Formula  Case  Theory  Remark  Result
M-phase (P21/c) HfO₂ (111) film with 5 layers of metal ions and vacuum on both sides  with 3 H2O taken up on each face per 49 Å² cell  one-shot HSE06 on r2SCAN+rVV10 orbitals and geometries  not checked against measurements; sensitive to the arrangement of H; the k-mesh can miss a band edge  energy from the valence band maximum to the vacuum level (average of both surfaces) 7.43 eV; electron affinity referenced to the mean vacuum level of the two surfaces 1.50 eV; calculated bandgap energy (counting any surface states) 5.9 eV
isolated slab with 7 metal-atom layers built from bulk antipolar Pbca ZrO₂ in the (100) orientation  indexed on a 10.1 × 5.3 × 5.1 Å cell, bare  HSE06 on r2SCAN+rVV10 geometries  this method missed its lab check; the k-mesh can miss a band edge  ionization energy from the bulk VBM at the surface with the higher vacuum level 8.55 eV; ionization energy from the bulk VBM at the surface with the lower vacuum level 8.45 eV